Relaxed structures from a DFT study of Cd on Zn's site at the Te core of the 30° Shockley partial in ZnTe (F-43m)

They can include metastable forms and reference structures, such as a clean host or a free molecule. Learned potentials proposed many of the starting structures, and made any amorphous part.

The defect in the dipole's cell (CdTe288Zn287, charge -2), relaxed in r2SCAN:
576
Lattice="23.1802 -21.2111 1.0321 21.8721 21.2111 -1.1864 0 0 17.2967" pbc="T T T"
Te 11.886 10.143 -0.566
Zn 29.393 11.071 -0.531
Te 29.39 13.696 -0.491
Te 16.932 6.585 -0.39
Te 24.458 6.615 -0.357
Zn 19.429 7.47 -0.353
Zn 26.941 7.513 -0.417
Te 19.413 10.123 -0.379
Te 26.911 10.154 -0.434
Zn 14.394 11.008 -0.449
Zn 21.911 11.014 -0.376
Te 14.418 13.668 -0.433
Zn 16.928 14.541 -0.356
Zn 24.419 14.561 -0.381
Zn 24.534 3.969 -0.273
Te 21.921 13.662 -0.347
Te 24.455 17.203 -0.303
Zn 19.498 18.091 -0.253
Zn 22.23 0.433 -0.085
Zn 14.731 0.342 -0.004
Zn 19.897 -3.1 0.103
Zn 27.422 -3.097 0.138
Te 17.423 -3.988 0.17
Te 32.594 -3.894 0.269
Te 15.005 -7.523 0.357
Zn 32.568 -6.566 0.367
Zn 12.474 -3.083 0.353
Zn 10.015 -6.627 0.59
Te 9.999 -4.02 0.644
Zn 35.136 -3.011 0.699
Te 40.167 -4.019 0.76
Zn 5.085 -3.101 0.819
Te 5.175 -0.456 0.945
Te 42.831 -0.464 0.913
Zn 40.365 0.44 0.978
Zn 2.732 0.454 1.04
Te 35.216 -0.385 1.064
Te 40.537 3.088 1.201
Zn 5.471 3.978 1.297
Zn 35.598 4.052 1.388
Te 35.661 6.683 1.425
Zn 8.096 7.508 1.498
Te 33.13 3.231 1.572
Zn 30.659 7.585 1.608
Te 30.647 10.209 1.616
Te 10.784 2.931 1.71
Te 13.159 6.583 1.673
Te 28.199 6.632 1.734
Te 15.653 10.123 1.724
Zn 25.66 11.036 1.736
Zn 28.156 14.579 1.689
Zn 13.232 3.912 1.752
Zn 28.269 3.985 1.832
Te 20.704 6.604 1.817
Zn 15.659 7.461 1.758
Zn 23.196 7.491 1.805
Te 23.168 10.138 1.783
Zn 18.155 11.004 1.78
Te 18.175 13.658 1.807
Te 25.661 13.676 1.769
Zn 20.677 14.548 1.822
Te 18.291 3.07 1.877
Te 25.795 3.085 1.893
Zn 20.775 3.954 1.897
Te 20.727 17.197 1.901
Zn 23.232 18.103 1.874
Te 30.827 -0.459 1.953
Zn 11.222 0.265 2.035
Te 23.492 -0.455 2.091
Zn 18.499 0.427 2.094
Zn 25.963 0.441 2.064
Te 16.049 -0.474 2.166
Te 26.12 -18.105 2.302
Zn 21.16 -17.22 2.325
Te 21.168 -3.983 2.273
Te 28.709 -3.98 2.323
Zn 16.166 -3.11 2.337
Zn 23.652 -3.099 2.257
Zn 31.205 -3.053 2.343
Te 21.243 -14.572 2.398
Te 28.751 -14.571 2.406
Zn 23.748 -13.687 2.378
Te 23.769 -11.035 2.398
Zn 26.274 -10.158 2.415
Zn 18.772 -10.15 2.438
Te 18.747 -7.51 2.413
Te 26.26 -7.506 2.376
Zn 21.234 -6.626 2.362
Zn 28.763 -6.627 2.428
Zn 16.279 -13.668 2.494
Te 16.283 -11.033 2.52
Te 31.295 -11.035 2.513
Zn 13.754 -6.651 2.534
Te 13.715 -4.033 2.485
Zn 33.122 0.723 2.522
Zn 33.808 -10.163 2.611
Te 33.824 -7.488 2.555
Zn 11.279 -10.149 2.684
Te 11.265 -7.527 2.725
Zn 36.344 -6.644 2.754
Te 36.405 -3.991 2.833
Zn 8.806 -3.102 2.855
Zn 38.931 -3.118 2.932
Te 6.305 -4.003 2.954
Te 8.868 -0.479 3.084
Te 39.129 -0.471 3.122
Zn 44.07 0.449 3.093
Zn 6.446 0.48 3.089
Te 1.478 -0.453 3.187
Zn 36.638 0.384 3.208
Te 6.78 3.113 3.439
Zn 39.288 3.981 3.375
Te 36.816 3.066 3.49
Zn 34.414 7.57 3.602
Zn 9.371 3.929 3.689
Te 9.352 6.598 3.671
Zn 31.977 4.134 3.773
Te 31.912 6.751 3.754
Zn 11.874 7.449 3.816
Te 11.88 10.13 3.76
Zn 29.395 11.069 3.796
Te 29.39 13.695 3.837
Te 16.939 6.596 3.939
Zn 26.945 7.514 3.899
Te 19.415 10.129 3.946
Te 26.912 10.155 3.889
Zn 14.388 11.001 3.877
Zn 21.913 11.019 3.948
Te 14.415 13.661 3.891
Zn 24.422 14.566 3.942
Te 14.539 3.05 3.963
Te 29.545 3.085 3.96
Zn 17.021 3.942 4.032
Zn 24.534 3.969 4.044
Te 24.46 6.616 3.966
Zn 19.435 7.478 3.973
Te 21.923 13.666 3.977
Zn 16.924 14.538 3.972
Te 24.46 17.209 4.018
Te 22.056 3.079 4.073
Zn 19.496 18.09 4.077
Te 27.212 -0.447 4.246
Zn 22.238 0.436 4.24
Zn 29.702 0.408 4.176
Te 19.774 -0.457 4.266
Zn 14.801 0.419 4.323
Te 24.928 -3.979 4.434
Zn 19.906 -3.099 4.429
Te 12.368 -0.511 4.354
Te 22.387 -18.111 4.479
Zn 24.897 -17.213 4.471
Te 24.993 -14.56 4.537
Te 22.496 -7.507 4.528
Zn 24.992 -6.626 4.527
Te 17.436 -3.994 4.498
Zn 27.422 -3.085 4.454
Te 17.508 -14.582 4.635
Zn 20 -13.688 4.568
Zn 27.514 -13.686 4.57
Te 20.019 -11.04 4.593
Te 27.539 -11.025 4.585
Zn 22.515 -10.154 4.559
Te 30.064 -7.474 4.606
Zn 17.491 -6.629 4.579
Te 32.601 -3.862 4.562
Zn 12.461 -3.123 4.646
Zn 15.034 -10.154 4.694
Zn 30.053 -10.142 4.667
Te 15.013 -7.528 4.685
Zn 32.569 -6.536 4.68
Te 12.538 -11.013 4.828
Zn 10.021 -6.649 4.912
Zn 33.228 0.722 4.876
Te 10.004 -4.036 4.986
Zn 35.169 -3.083 5.004
Te 40.165 -4.021 5.092
Zn 5.09 -3.09 5.132
Te 42.83 -0.464 5.247
Te 5.189 -0.441 5.24
Zn 40.361 0.438 5.306
Te 35.52 -0.491 5.436
Zn 10.036 0.298 5.411
Zn 2.741 0.46 5.352
Te 40.534 3.089 5.518
Zn 5.529 3.972 5.614
Zn 35.635 4.06 5.661
Te 35.674 6.689 5.735
Te 10.59 2.96 5.839
Zn 8.113 7.461 5.842
Te 33.187 3.212 5.905
Zn 30.661 7.587 5.927
Te 30.649 10.21 5.947
Te 13.127 6.523 5.999
Te 15.641 10.101 6.049
Zn 28.146 14.577 6.015
Zn 13.138 3.821 6.062
Zn 28.276 3.986 6.086
Te 20.708 6.606 6.142
Te 28.201 6.635 6.053
Zn 15.629 7.432 6.084
Zn 23.198 7.493 6.125
Te 23.167 10.139 6.106
Zn 18.144 10.992 6.105
Zn 25.659 11.032 6.059
Te 18.172 13.648 6.132
Te 25.655 13.672 6.093
Zn 20.675 14.545 6.146
Te 18.308 3.07 6.213
Te 25.801 3.089 6.21
Zn 20.788 3.957 6.224
Te 20.732 17.195 6.226
Zn 23.238 18.105 6.197
Te 31.115 -0.357 6.326
Te 23.496 -0.452 6.421
Zn 18.513 0.425 6.412
Zn 25.964 0.445 6.383
Te 16.064 -0.469 6.488
Te 26.16 -18.101 6.612
Zn 21.156 -17.217 6.649
Te 21.174 -3.98 6.601
Te 28.747 -3.941 6.634
Zn 16.16 -3.11 6.649
Zn 23.659 -3.096 6.58
Zn 31.238 -2.979 6.633
Te 21.244 -14.569 6.721
Te 28.758 -14.576 6.735
Zn 23.748 -13.678 6.7
Te 23.773 -11.026 6.721
Zn 26.279 -10.143 6.736
Te 18.751 -7.507 6.74
Te 26.275 -7.488 6.697
Zn 21.238 -6.623 6.687
Zn 28.78 -6.596 6.742
Zn 16.291 -13.665 6.809
Te 31.302 -11.068 6.839
Te 16.289 -11.031 6.843
Zn 18.777 -10.146 6.761
Te 13.708 -4.023 6.807
Zn 33.803 -10.167 6.932
Te 33.819 -7.491 6.87
Zn 13.755 -6.639 6.85
Zn 11.281 -10.145 7.008
Te 11.268 -7.524 7.055
Zn 36.345 -6.673 7.088
Te 36.406 -4.021 7.175
Zn 8.766 -3.065 7.156
Te 6.285 -4.009 7.276
Zn 38.928 -3.131 7.266
Zn 6.476 0.394 7.411
Zn 44.081 0.45 7.417
Te 8.868 -0.511 7.549
Te 39.166 -0.479 7.489
Te 1.492 -0.45 7.506
Zn 36.73 0.479 7.552
Zn 39.333 4 7.7
Te 6.756 3.06 7.78
Te 36.847 3.118 7.807
Zn 34.424 7.562 7.909
Zn 9.346 3.795 7.994
Zn 31.931 4.103 8.025
Te 9.357 6.516 8.012
Te 31.923 6.724 8.071
Zn 11.858 7.434 8.133
Te 11.873 10.117 8.079
Zn 29.394 11.07 8.121
Zn 26.944 7.513 8.215
Te 26.912 10.154 8.212
Zn 14.385 10.985 8.204
Te 14.417 13.647 8.223
Te 29.391 13.694 8.159
Te 14.498 3.009 8.268
Te 29.51 3.12 8.276
Zn 16.974 3.926 8.336
Te 16.93 6.585 8.259
Te 24.46 6.618 8.289
Zn 19.427 7.471 8.293
Te 19.411 10.124 8.269
Zn 21.909 11.016 8.27
Te 21.921 13.664 8.302
Zn 16.926 14.529 8.298
Zn 24.42 14.565 8.266
Te 24.459 17.208 8.345
Zn 29.73 0.48 8.399
Te 22.064 3.079 8.397
Zn 24.54 3.974 8.359
Zn 19.502 18.086 8.403
Te 12.34 -0.557 8.505
Te 27.262 -0.438 8.55
Te 19.771 -0.457 8.595
Zn 14.736 0.34 8.646
Zn 22.236 0.436 8.565
Te 22.398 -18.11 8.796
Zn 24.915 -17.215 8.777
Zn 25.003 -6.617 8.848
Te 17.43 -3.989 8.819
Te 24.947 -3.968 8.756
Zn 19.903 -3.099 8.753
Zn 27.445 -3.083 8.765
Te 24.992 -14.56 8.857
Zn 20.012 -13.678 8.892
Zn 27.509 -13.683 8.889
Te 20.026 -11.032 8.918
Te 27.537 -11.021 8.904
Zn 22.521 -10.146 8.883
Te 22.505 -7.498 8.852
Te 30.06 -7.476 8.923
Zn 17.489 -6.625 8.903
Te 32.58 -3.886 8.881
Te 17.519 -14.568 8.959
Zn 15.034 -10.155 9.014
Zn 30.052 -10.145 8.976
Te 15.01 -7.527 9.004
Zn 32.569 -6.567 9.004
Zn 12.475 -3.086 9.005
Te 12.538 -11.021 9.15
Zn 10.018 -6.633 9.24
Te 10.002 -4.027 9.293
Zn 35.117 -3.137 9.317
Te 40.169 -4.028 9.421
Zn 5.088 -3.088 9.462
Te 42.848 -0.469 9.58
Te 5.177 -0.439 9.581
Te 35.389 -0.461 9.668
Zn 40.391 0.444 9.655
Zn 2.73 0.46 9.686
Te 40.548 3.093 9.849
Zn 5.508 3.977 9.925
Zn 35.691 4.078 9.99
Zn 33.175 0.729 10.14
Te 35.671 6.698 10.061
Zn 8.102 7.479 10.13
Te 10.69 2.971 10.199
Te 33.178 3.287 10.222
Zn 30.665 7.575 10.243
Te 13.151 6.574 10.321
Te 30.65 10.2 10.267
Zn 28.154 14.582 10.335
Zn 13.172 3.9 10.367
Zn 28.252 4.004 10.424
Te 28.198 6.643 10.378
Zn 15.654 7.452 10.409
Zn 23.192 7.494 10.447
Te 15.65 10.115 10.378
Te 23.166 10.14 10.429
Zn 18.152 10.997 10.43
Zn 25.659 11.036 10.38
Te 25.66 13.677 10.416
Te 18.295 3.068 10.519
Te 25.793 3.089 10.533
Zn 20.776 3.957 10.538
Te 20.702 6.606 10.463
Te 18.175 13.651 10.46
Zn 20.678 14.544 10.472
Zn 23.233 18.102 10.522
Zn 11.171 0.296 10.628
Te 20.73 17.193 10.555
Te 23.513 -0.45 10.736
Te 30.959 -0.435 10.677
Zn 18.496 0.426 10.737
Zn 25.986 0.448 10.688
Te 16.05 -0.478 10.813
Te 26.145 -18.101 10.937
Te 21.179 -3.978 10.923
Zn 23.664 -3.094 10.901
Zn 21.172 -17.213 10.969
Te 21.248 -14.566 11.045
Zn 23.752 -13.677 11.023
Te 23.775 -11.025 11.045
Te 26.273 -7.49 11.022
Zn 21.241 -6.622 11.01
Te 28.74 -3.953 10.965
Zn 16.168 -3.113 10.984
Zn 31.259 -3.094 11.001
Te 28.75 -14.571 11.052
Zn 16.298 -13.661 11.133
Te 31.298 -11.056 11.15
Zn 18.778 -10.145 11.085
Zn 26.28 -10.146 11.06
Te 18.752 -7.506 11.062
Zn 28.779 -6.614 11.068
Te 13.72 -4.044 11.129
Te 16.287 -11.029 11.167
Te 33.821 -7.497 11.196
Zn 13.756 -6.66 11.18
Zn 11.28 -10.153 11.33
Zn 33.807 -10.176 11.254
Te 11.266 -7.532 11.376
Zn 36.342 -6.664 11.407
Te 36.392 -3.999 11.491
Zn 8.808 -3.107 11.497
Te 6.304 -4 11.597
Zn 38.925 -3.129 11.584
Te 8.857 -0.482 11.719
Zn 6.439 0.483 11.734
Te 1.48 -0.453 11.835
Te 39.096 -0.469 11.789
Zn 44.075 0.45 11.755
Zn 36.65 0.489 11.857
Zn 39.339 4 12.026
Te 6.771 3.113 12.089
Te 36.839 3.119 12.142
Zn 34.426 7.563 12.248
Zn 9.363 3.931 12.258
Te 9.349 6.6 12.317
Zn 31.898 4.109 12.409
Te 31.92 6.724 12.397
Te 11.879 10.128 12.408
Zn 29.393 11.072 12.44
Zn 11.872 7.447 12.463
Zn 26.936 7.52 12.542
Te 26.91 10.159 12.535
Zn 14.387 11 12.53
Te 14.412 13.665 12.548
Te 29.389 13.697 12.483
Te 14.529 3.046 12.574
Te 29.488 3.122 12.608
Te 16.936 6.592 12.587
Te 24.455 6.619 12.61
Zn 19.432 7.474 12.622
Te 19.415 10.125 12.595
Zn 21.912 11.014 12.597
Te 21.923 13.661 12.626
Zn 16.924 14.537 12.621
Zn 24.421 14.561 12.591
Te 22.05 3.079 12.715
Zn 17.012 3.937 12.664
Zn 24.523 3.976 12.683
Te 24.457 17.203 12.665
Zn 19.496 18.09 12.726
Zn 29.681 0.496 12.821
Te 12.362 -0.522 12.95
Te 19.768 -0.459 12.909
Te 27.234 -0.447 12.88
Zn 22.23 0.437 12.872
Zn 14.787 0.417 12.963
Te 22.389 -18.11 13.124
Zn 24.898 -17.21 13.097
Te 17.435 -3.995 13.146
Te 24.941 -3.972 13.082
Zn 19.905 -3.101 13.075
Zn 27.44 -3.094 13.103
Te 24.993 -14.558 13.182
Zn 20.01 -13.68 13.217
Zn 27.512 -13.685 13.215
Te 20.023 -11.034 13.242
Te 27.537 -11.024 13.229
Zn 22.52 -10.15 13.208
Te 22.502 -7.501 13.177
Zn 17.49 -6.631 13.227
Zn 25 -6.622 13.175
Te 32.583 -3.903 13.234
Te 17.514 -14.569 13.286
Zn 15.034 -10.159 13.343
Zn 30.052 -10.152 13.3
Te 15.011 -7.532 13.334
Te 30.057 -7.482 13.25
Zn 32.569 -6.587 13.336
Zn 12.46 -3.126 13.28
Te 12.535 -11.022 13.476
Zn 10.02 -6.646 13.561
Te 10.001 -4.032 13.634
Te 40.161 -4.019 13.743
Zn 35.121 -3.122 13.654
Zn 5.086 -3.099 13.777
Te 5.177 -0.454 13.876
Te 42.81 -0.463 13.899
Te 35.367 -0.452 14.006
Zn 10.046 0.283 14.031
Zn 40.338 0.443 13.976
Zn 2.736 0.459 13.999
Te 40.536 3.09 14.179
Zn 5.485 3.981 14.237
Te 10.646 2.928 14.35
Zn 35.68 4.071 14.343
Te 35.667 6.693 14.394
Zn 8.106 7.488 14.476
Zn 33.159 0.73 14.554
Te 33.166 3.289 14.568
Te 13.126 6.524 14.648
Zn 30.657 7.584 14.575
Te 30.648 10.207 14.587
Zn 13.164 3.82 14.686
Te 28.19 6.648 14.7
Zn 15.629 7.431 14.733
Te 15.643 10.102 14.698
Zn 25.659 11.032 14.709
Te 25.656 13.671 14.742
Zn 28.147 14.582 14.662
Zn 28.231 4.011 14.774
Te 20.707 6.603 14.79
Zn 23.196 7.491 14.777
Te 23.167 10.136 14.756
Zn 18.146 10.991 14.753
Te 18.174 13.648 14.779
Zn 20.677 14.543 14.794
Zn 23.239 18.103 14.845
Te 18.3 3.069 14.853
Te 25.774 3.088 14.853
Zn 20.782 3.954 14.871
Te 20.732 17.194 14.873
Te 30.938 -0.445 15.013
Zn 25.934 0.446 15.011
Te 16.054 -0.468 15.13
Te 23.474 -0.457 15.052
Zn 18.504 0.424 15.056
Te 26.13 -18.102 15.248
Te 21.169 -3.983 15.248
Zn 23.654 -3.1 15.227
Zn 21.163 -17.217 15.299
Zn 23.748 -13.682 15.349
Te 26.269 -7.495 15.348
Zn 21.235 -6.626 15.335
Te 28.731 -3.958 15.297
Zn 16.154 -3.108 15.295
Te 21.243 -14.569 15.371
Te 28.755 -14.571 15.38
Te 23.772 -11.03 15.37
Zn 18.775 -10.149 15.411
Zn 26.278 -10.15 15.386
Te 18.748 -7.51 15.388
Zn 28.776 -6.618 15.398
Te 13.702 -4.021 15.449
Zn 31.252 -3.107 15.358
Zn 16.294 -13.664 15.466
Te 16.285 -11.032 15.495
Te 31.298 -11.048 15.479
Te 33.821 -7.493 15.528
Zn 13.752 -6.638 15.497
Zn 33.807 -10.168 15.581
Zn 11.28 -10.147 15.658
Te 11.266 -7.525 15.703
Zn 36.339 -6.643 15.735
Te 36.38 -3.981 15.83
Zn 8.767 -3.048 15.807
Te 6.287 -4.005 15.923
Zn 38.913 -3.12 15.909
Te 39.068 -0.463 16.118
Zn 6.446 0.362 16.052
Zn 44.081 0.448 16.062
Te 1.492 -0.452 16.153
Te 8.863 -0.487 16.182
Zn 36.603 0.468 16.282
Te 6.612 3.021 16.415
Zn 39.314 3.994 16.358
Te 36.822 3.114 16.489
Zn 34.416 7.56 16.585
Cd 9.348 3.741 16.684
Te 9.361 6.626 16.662
Te 31.909 6.734 16.719
Zn 31.891 4.118 16.779
Zn 11.877 7.467 16.782
Te 14.498 3.012 16.915
Te 29.472 3.121 16.926
Te 22.056 3.077 17.047
Zn 16.976 3.924 16.983
Zn 29.61 0.489 17.129
Te 12.333 -0.553 17.165
Te 19.763 -0.457 17.24
Te 27.17 -0.456 17.183
Te 22.393 -18.112 17.447
Zn 24.908 -17.217 17.428
Te 24.927 -3.982 17.405
Te 24.991 -14.563 17.506
Zn 20.004 -13.685 17.544
Zn 27.508 -13.685 17.538
Zn 22.517 -10.155 17.533
Te 22.496 -7.508 17.501
Zn 24.993 -6.63 17.501
Te 17.509 -14.573 17.614
Te 20.02 -11.039 17.567
Te 27.536 -11.025 17.554
Zn 30.049 -10.144 17.627
Te 30.057 -7.478 17.578
Zn 17.485 -6.625 17.552
Zn 15.03 -10.153 17.668
Te 12.534 -11.022 17.8
